Computed values

At the DFT (r2SCAN) level, a neutral missing Hf atom in HfAuAl (space group P31m) (27 atoms per supercell) shows an average outward displacement of the defect's nearest neighbors of -0.019 Å and a largest atomic shift in the host crystal of 0.087 Å.
According to DFT (r2SCAN), a neutral missing Ni atom in BaIrNiAs2 (space group I-4m2) (25 atoms per supercell) has an average outward displacement of the defect's nearest neighbors of -0.099 Å and a largest atomic shift in the host crystal of 0.115 Å.
According to DFT-PBEsol, a neutral missing Si atom (8-fold site) in Co7Ge2Si2 (space group P3m1) (33 atoms per supercell) has an average outward displacement of the defect's nearest neighbors of -0.278 Å and a largest atomic shift in the host crystal of 2.039 Å.
According to DFT (r2SCAN), a neutral missing O atom (site 3 of 4) in La4RhO7 (space group C2/m) (36 atoms per supercell) has an average outward displacement of the defect's nearest neighbors of 0.211 Å and a largest atomic shift in the host crystal of 0.405 Å.
According to DFT (r2SCAN), a neutral P-on-Al antisite (site 1 of 2) in Ga4Al3P7 (space group Imm2) (28-atom cell) has an average outward displacement of the defect's nearest neighbors of 0.051 Å and a largest atomic shift in the host crystal of 0.062 Å.
According to DFT (r2SCAN), neutral antisite Cu on the Ru sublattice in Ru2CuO6 (space group P42/mnm) (36 atoms per supercell) has an average outward displacement of the defect's nearest neighbors of 0.059 Å and a largest atomic shift in the host crystal of 0.123 Å.
At the DFT (r2SCAN) level, a neutral missing Ga atom in LaGaSe2 (space group Pmn21) (32 atoms per supercell) shows an average outward displacement of the defect's nearest neighbors of 0.031 Å and a largest atomic shift in the host crystal of 0.282 Å.
At the DFT (r2SCAN) level, neutral antisite Sb on the Mn sublattice (site 2 of 2) in Mn3Pd12Sb (space group P4/mmm) (32 atoms per supercell) shows an average outward displacement of the defect's nearest neighbors of 0.024 Å and a largest atomic shift in the host crystal of 0.084 Å.